crystal & symmetry & case & theory & remark & result & lab value \\
\hline
GaSn & I-4m2 & bismuth-for-tin substitution, 1 in 16 & DFT-PBE & - & density of electronic states g(E) within roughly 0.4 eV on either side of the Fermi level 0.503 states/eV per atom & - \\
C2TaZr & R-3m & - & DFT (r2SCAN) & - & density of electronic states g(E) within roughly 0.4 eV on either side of the Fermi level 0.266 states/eV per atom & - \\
Zn3CdTeSe2S & Cm & - & rSCAN & doubtful: it includes the strain energy of another functional's geometry & enthalpy of mixing ΔH_mix from the P-42m end members Zn4TeSe2S and Cd4TeSe2S 13.32 meV/atom & - \\
GeSiTi & Fdd2 & (010) surface, 4.3 Å film & DFT (r2SCAN) & - & WF 4.2 eV & - \\
langasite-type Ba3O14P2TeZn3 & - & bismuth-for-phosphorus substitution, 1 in 4 & DFT-PBE & - & lattice parameter along the a axis 8.731 Å; c lattice constant 5.397 Å; mean distance between the dopant and its 4 nearest neighbours 2.014 Å; lattice volume change on a per-atom basis 3.346 % & - \\
Pd2GeSi & Pmn21 & - & SevenNet-0 (machine-learned potential) & without LO-TO splitting & highest optical phonon frequency at Γ 318 cm⁻¹ & - \\
K2CuTiS4 & P-6m2 & Se substituting for S (next to 3 Cu), 1 in 16 & PW91 & doubtful: the run may have ended in a false, metastable or unconverged electronic or spin state & density of electronic states g(E) within roughly 0.4 eV on either side of the Fermi level 0.533 states/eV per atom; M_tot per cell 0.000 μB; max. atomic spin moment ms 0.000 μB & - \\
AgCl3Li2 & Immm & (010) surface, 10.5 Å film & DFT-PBEsol & - & electron affinity 2.8 eV & - \\
CaF2 & I4/mmm & scandium-for-calcium substitution, under +1% of biaxial strain in the (001) plane, 1 in 8 & PBE0 & - & calculated largest Eg near the Fermi energy 7.373 eV; calculated energy separation between the highest filled and lowest empty states 2.240 eV; M_tot per cell 1 μB; max. atomic spin moment ms 0.828 μB & undoped CaF2 (Fm-3m): band gap 11.6 eV (band edge from absorption shoulder above the 11.2 eV exciton peak, VUV optical spectroscopy) \\
GeSe6Sn2 & P-31m & 2D sheet, 3 layers & LAK & - & calculated smallest direct gap 1.021 eV & - \\
Ba2YCu3O8 & P4/mmm & - & DFT-PBE & - & density of electronic states g(E) within roughly 0.4 eV on either side of the Fermi level 0.506 states/eV per atom & - \\
ordered Sn0.5Ge0.5O2 & Pnc2 & neutral germanium-on-tin antisite defect, 24-atom cell, from the pure elements & DFT-PBE & doubtful: it includes the strain energy of another functional's geometry & energy of formation -0.3 eV & - \\
RuCoSi2 & P4/mmm & (110) surface, 6.1 Å film & RPBE & - & WF 4.6 eV & - \\
Bi5SbTe9 & Cm & 2D sheet, 2 layers & PBE+D3(BJ) & - & average electron effective mass 0.08 mₑ & - \\
ZnSnBr6 & R3 & sheet, 1 layer & PBE+D3 & - & valence band maximum below the vacuum level 7.2 eV & - \\
GeHfN8Si4 & I-4 & - & DFT-PBE & - & heat of formation -1.0 eV atom⁻¹ & - \\
ordered Ge0.5Si0.5O2 & I41md & (110) surface, 6.5 Å film & HSE06@PBE & - & calculated band gap 4.6 eV & - \\
ordered Mg3Sb0.5PAs0.5 & C2/m & - & DFT-PBE & - & calculated band gap 0.0 eV & - \\
Sn4S5TeSe2 & Cm & - & hybrid DFT (HSE06) & - & calculated band gap 0.7 eV & - \\
Si2Zr & Fddd & (110) surface, 6.6 Å film & DFT-PBEsol & - & WF 3.6 eV & Si2Zr (Cmcm): work function 3.8 eV (298 K) \\
ordered AlP0.75As0.25 & Cm & (010) surface, 3.9 Å film & DFT (r2SCAN) & - & surface energy σ 0.8 J m-2 & - \\
InGa2PAs2 & I-4m2 & (100) surface, 8.1 Å film & HSE06@PBE & - & electron affinity 3.7 eV & - \\
AsGa2InP2 & Cc & - & GFN1-xTB (tight binding) & - & isotropic shear modulus μ (Hill approximation) 32.38 GPa; Hill Young's modulus EH 83.86 GPa; highest Γ-point phonon frequency of the simulation cell 347.2 cm⁻¹; enthalpy of mixing ΔH_mix from the Cc end members Ga3AsP2 and In3AsP2 -141.3 meV/atom; Hill-averaged Poisson ratio 0.295; Vickers hardness HV from an empirical formula 4.890 GPa & - \\
CaF4Hg & Cmmm & (010) surface, 11.1 Å film & DFT-PBE & - & electron affinity 5.1 eV & - \\
HfAlN2 & P-3m1 & - & DFT-PBEsol & - & density of electronic states g(E) within roughly 0.4 eV on either side of the Fermi level 0.223 states/eV per atom & - \\
BN & P-6m2 & 2D sheet, 3 layers & DFT (r2SCAN) & - & valence band maximum below the vacuum level 6.0 eV & - \\
Ba4Sr & I4/m & (100) surface, 10.8 Å film & DFT-PBE & - & WF 0.7 eV & - \\
GaLaO4Sr & I4mm & - & HSE06@PBE & - & calculated smallest direct gap 5.469 eV & - \\
Al2AsGa4N3P2 & C2 & - & PET-OMAD-S (machine-learned potential) & - & mean atomic volume 15 A^3/atom & - \\
CoNi3Si8 & Cmmm & - & DFT-PBEsol & - & density of electronic states g(E) within roughly 0.4 eV on either side of the Fermi level 0.215 states/eV per atom & - \\
HfN2W & P-6m2 & - & DFT (r2SCAN) & - & density of electronic states g(E) within roughly 0.2 eV on either side of the Fermi level 0.112 states/eV per atom & - \\
Se4TaW & P-6m2 & neutral selenium vacancy defect (next to 3 W), 24-atom cell, from the pure elements & DFT-PBE & doubtful: it includes the strain energy of another functional's geometry & energy of formation 3.2 eV & - \\